Calculated properties

SnGe₃O₄ in Pm was studied in r2SCAN+rVV10, where its average O-site bond length (3 nearest neighbors) equals 1.983 Å.